| crystal | system | theory | remark | O K-edge absorption onset at a cross section of 0.25 Mb [eV] | E_centroid (O K-edge XAS, 528–548 eV) [eV] | 1st peak energy in O K-XANES (of 3 peaks) [eV] | O K-edge absorption peak energy (2nd of 3 peaks) [eV] | O K-edge photoabsorption peak location (no. 3 of 3) [eV] |
|---|---|---|---|---|---|---|---|---|
| a-InGaZnO4 model prepared by cooling at 3 K/ps | O atom (neighbours In at 2.02 Å (which has 5 O), In at 2.05 Å (5 O), In at 2.17 Å (5 O); 2.24 Å from the defect) at an O vacancy (charge +2; the missing O was bonded to 3 In; nearest metals In at 2.3 Å, In at 2.6 Å, In at 2.7 Å, Ga at 2.8 Å and Ga at 3.1 Å), 1 eV broadening, energy scale calibrated to ZnO's measured peak | LAK with a full core hole on r2SCAN geometries | such values missed their lab check; a learned potential made the glass | 531.10 | 538.23 | 532.7 | 536.5 | 538.1 |